compound & system & functional & remark & result \\
\hline
the reaction CHC(O)CHCC(C)CC* + O* → CCC(C)CCHC(C)O* + OH* on Ru(10-11) & - & harmonic transition-state theory on r²SCAN+rVV10//rev-vdW-DF2 & the same calculation in rev-vdW-DF2 missed its lab check on barriers & base-10 logarithm of the per-site forward rate constant in s⁻¹ at 200 °C and unit coverages -4.6; base-10 logarithm of the per-site forward rate constant in s⁻¹ at 300 °C and unit coverages -1.5; base-10 logarithm of the per-site forward rate constant in s⁻¹ at 400 °C and unit coverages 0.7; log10 kb (s⁻¹ per site, unit coverages) at 300 °C 0.8 \\
H2(ads) → 2 H(ads) on Cp-covered Mo(110) (1.7 Cp nm⁻²) & supercell area of 1.75 nm² & harmonic transition-state theory on optB88-vdW//rev-vdW-DF2 & the same calculation in rev-vdW-DF2 missed its lab check on clean surfaces' barriers & log10 k_fwd (s⁻¹) at 200 °C 12.9; log10 k_fwd (s⁻¹) at 300 °C 13.0; log10 k_fwd (s⁻¹) at 400 °C 13.0; log10 kb (s⁻¹ per site, unit coverages) at 300 °C 5.2; log10 γ (reaction probability per gas-phase collision with the surface, no blocking by the layer, 300 °C) 0.0 \\